Computed values

r2SCAN run on Be1 Si1 Th2 (#38) finished: modulus of elasticity in shear = 47 GPa, modulus of elasticity = 116 GPa
r2SCAN run on Fe1 In1 Mg3 N4 (#10) finished: mass density = 4.56 g/cc, cohesive energy = 4.03 eV atom⁻¹